## glassy InGaZnO4, O atom (bonded to 2 In and 2 Zn; 2.58 Å from the defect) at interstitial H (charge -1; as H on metal; nearest metals Ga at 1.8 Å, In at 2.0 Å, Zn at 2.3 Å, Ga at 2.9 Å and In at 3.2 Å)
HSE06 on r2SCAN geometries results
remark: such values missed their lab check; a learned potential made the glass; usually not the lowest form at this charge; includes a lasting rearrangement of the glass
NQCC C_Q for ¹⁷O: 1.05 MHz

## amorphous multicomponent oxide with In, Ga and Zn cations in a mole ratio of 1:3:2, O atom (bonded to 1 In, 1 Ga and 1 Zn; 2.88 Å from the defect) at an O vacancy holding two H (charge 0; as two H on metals; the missing O was bonded to 2 In, 1 Ga and 1 Zn; nearest metals In at 1.6 Å, Ga at 1.8 Å, Zn at 2.7 Å, In at 3.3 Å and Ga at 3.8 Å)
LAK on r2SCAN geometries results
remark: such values missed their lab check; a learned potential made the glass; the structure isn't a minimum in HSE06; includes a lasting rearrangement of the glass
NQCC C_Q for ¹⁷O: 4.29 MHz

## amorphous In-Ga-Zn oxide (In:Ga:Zn = 1:1:2), O atom (bonded to 1 In, 1 Ga and 2 Zn; 3.71 Å from the defect) at interstitial H (charge -1; as H on metal; nearest metals Zn at 1.7 Å, Zn at 1.7 Å, Zn at 2.7 Å, In at 2.9 Å and Zn at 3.0 Å)
r2SCAN results
remark: such values missed their lab check; a learned potential made the glass; usually not the lowest form at this charge
NQCC C_Q for ¹⁷O: -2.30 MHz
EFG asymmetry parameter η: 0.26

## amorphous multicomponent oxide with In, Ga and Zn cations in a mole ratio of 3:1:2, O atom (bonded to 1 In, 1 Ga and 1 Zn; 3.92 Å from the defect) at an O vacancy holding one H (charge +1; as H on metal; the missing O was bonded to 3 In and 1 Zn; nearest metals Zn at 2.0 Å, In at 2.2 Å, In at 2.5 Å, In at 2.5 Å and In at 3.6 Å)
LAK on r2SCAN geometries results
remark: such values missed their lab check; a learned potential made the glass
NQCC C_Q for ¹⁷O: 5.07 MHz

## amorphous multicomponent oxide with In, Ga and Zn cations in a mole ratio of 2:1:1, O atom (bonded to 2 In and 1 Ga; 2.91 Å from the defect) at an O vacancy (charge 0; the missing O was bonded to 1 In, 1 Ga and 1 Zn; nearest metals Ga at 1.5 Å, In at 1.9 Å, Zn at 2.5 Å, Ga at 3.4 Å and Zn at 3.5 Å)
r2SCAN results
remark: such values missed their lab check; a learned potential made the glass
NQCC C_Q for ¹⁷O: 3.26 MHz
EFG asymmetry parameter η: 0.42

## amorphous multicomponent oxide with In, Ga and Zn cations in a mole ratio of 4:1:1, O atom (bonded to 3 In and 1 Zn; 3.93 Å from the defect) at interstitial H (charge +1; as a hydroxyl; nearest metals In at 2.4 Å, In at 2.6 Å, In at 2.7 Å, Zn at 2.7 Å and In at 3.1 Å)
LAK on r2SCAN geometries results
remark: such values missed their lab check; a learned potential made the glass
NQCC C_Q for ¹⁷O: 2.37 MHz

## amorphous In-Ga-Zn oxide (In:Ga:Zn = 4:2:3), O atom (bonded to 2 In and 2 Zn; 3.40 Å from the defect) at interstitial H (charge +1; as a hydroxyl; nearest metals Zn at 2.3 Å, Zn at 2.6 Å, Zn at 2.7 Å, In at 2.8 Å and In at 2.8 Å)
LAK on r2SCAN geometries results
remark: such values missed their lab check; a learned potential made the glass; the sign means little, as η is near 1
NQCC C_Q for ¹⁷O: 2.79 MHz

## amorphous multicomponent oxide with In, Ga and Zn cations in a mole ratio of 5:1:6, O atom (of a hydroxyl; neighbours Zn at 2.14 Å (which has 4 O), In at 2.20 Å (6 O), In at 2.40 Å (6 O); H at 1.002 Å; 1.0 Å from the defect) at interstitial H (charge -1; as a hydroxyl; nearest metals In at 2.2 Å, Zn at 2.4 Å, Zn at 2.5 Å, In at 2.5 Å and In at 2.9 Å)
HSE06 on r2SCAN geometries results
remark: such values missed their lab check; a learned potential made the glass; metals trap two of the electrons, and in HSE06 such forms are almost never as stable as charge +1; includes a lasting rearrangement of the glass
NQCC C_Q for ¹⁷O: -4.05 MHz
EFG asymmetry parameter η: 0.51

## amorphous Ga-Zn oxide (Ga:Zn = 1:5), O atom (bonded to 1 Ga and 3 Zn; 3.69 Å from the defect) at an O vacancy holding one H (charge +1; as H on metal; the missing O was bonded to 4 Zn; nearest metals Zn at 1.8 Å, Zn at 1.9 Å, Zn at 1.9 Å, Zn at 2.7 Å and Ga at 3.8 Å)
r2SCAN results
remark: such values missed their lab check; a learned potential made the glass
NQCC C_Q for ¹⁷O: -2.56 MHz
EFG asymmetry parameter η: 0.28

## amorphous Ga2O3, O atom (bonded to 4 Ga; 3.04 Å from the defect) at interstitial H (charge -1; as H on metal; nearest metals Ga at 1.5 Å, Ga at 3.0 Å, Ga at 3.1 Å, Ga at 3.1 Å and Ga at 3.2 Å)
r2SCAN results
remark: such values missed their lab check; a learned potential made the glass; usually not the lowest form at this charge
NQCC C_Q for ¹⁷O: 4.31 MHz
EFG asymmetry parameter η: 0.14

## amorphous multicomponent oxide with In, Ga and Zn cations in a mole ratio of 3:1:1, O atom (bonded to 3 In; 3.69 Å from the defect) at an O vacancy (charge +2; the missing O was bonded to 4 In; nearest metals In at 2.4 Å, Ga at 2.4 Å, In at 2.6 Å, In at 2.7 Å and In at 2.7 Å)
HSE06 on r2SCAN geometries results
remark: such values missed their lab check; a learned potential made the glass; the structure isn't a minimum in HSE06
NQCC C_Q for ¹⁷O: 5.91 MHz